rhombohedral InSe, interstitial Cr atom (Cr_i)
functional: DD-RSH-CAM
remark: a lower state may be missing; a further charge may be stable; this method missed its lab check
maximum stable charge state, q_max: 2 e
lowest thermodynamically stable charge state: 0.00 e

bare Ru(0001), band of the antisymmetric C-H stretch of CH3 bonded to In (4 modes per cell) at the reacting site after the step InMe3 → InMe2* + Me*, 1.0 nm² cell
functional: rev-vdW-DF2
remark: such values missed their lab check in r2SCAN+rVV10; the product may have lower forms
ω_harm (intensity-weighted mean): 3046 cm-1

amorphous Ga2O3, O atom (bonded to 3 Ga; 3.72 Å from the defect) at an O vacancy (charge 0; the missing O was bonded to 3 Ga; nearest metals Ga at 1.4 Å, Ga at 1.5 Å, Ga at 2.3 Å, Ga at 3.3 Å and Ga at 3.3 Å)
functional: r2SCAN meta-GGA
remark: such values missed their lab check; a learned potential made the glass
oxygen-17 quadrupolar coupling C_Q: 6.87 MHz
ηQ: 0.42

the gas-phase ligand exchange Ti(N(CH3)2)4 + SiH2Cl2 → TiH(N(CH3)2)3 + SiHCl2N(CH3)2
functional: ωB97M-V//ωB97X-D3(BJ)
remark: not checked against measurements
ΔH of reaction at 298 K: 12.6 kJ/mol
reaction Gibbs energy ΔrG at 100 °C and 1 bar: 8.7 kJ/mol
reaction Gibbs energy ΔrG at 200 °C and 1 bar: 7.0 kJ/mol
reaction Gibbs energy ΔrG at 300 °C and 1 bar: 5.2 kJ/mol
reaction Gibbs energy ΔrG at 400 °C and 1 bar: 3.3 kJ/mol

aqueous [V(NH3)(H2O)5]³⁺/²⁺ couple
functional: PBE0-D3(BJ)/SMD//B3LYP-D4 with no outer waters and a literature proton hydration energy
remark: the same calculation in ωB97M-V/SMD missed its lab check; the method's mean absolute error on like measurements is 0.38 V
standard reduction potential on the SHE scale: 0.47 V

isolated Re⁰–Ir⁰ atom pair, lowest state found, referenced to the free atoms
functional: scalar-relativistic MP2
remark: not checked against measurements; lacks spin-orbit coupling, which matters here
energy relative to the separated atoms at R = 1.1 Å: 177.6 eV
energy relative to the separated atoms at R = 1.2 Å: 106.7 eV
energy relative to the separated atoms at R = 1.4 Å: 35.84 eV
energy relative to the separated atoms at R = 1.5 Å: 18.91 eV

5-fold site on the ScF3(100) surface, reaction Sc(CH3CN)2* + 3 F* → Sc vacancy + ScF3(CH3CN)2(g) at a top Sc atom (originally bonded to 5 F), A = 1.62 nm² per surface cell
functional: r2SCAN+rVV10
remark: not checked against measurements; a state may be metastable; includes a rearrangement of the surface; the vacancy's form may be peculiar to r2SCAN+rVV10
energy cost of releasing the etch product from the surface into the gas phase: 5.48 eV

amorphous In-Zn oxide (In:Zn = 1:5), O atom (bonded to 1 In and 3 Zn; 3.76 Å from the defect) at an O vacancy (charge 0; the missing O was bonded to 1 In and 3 Zn; nearest metals Zn at 1.7 Å, Zn at 1.9 Å, Zn at 2.0 Å, In at 2.6 Å and Zn at 3.1 Å)
functional: HSE06 on r2SCAN geometries
remark: such values missed their lab check; a learned potential made the glass; it may ionize in a larger cell
oxygen-17 quadrupolar coupling C_Q: -1.18 MHz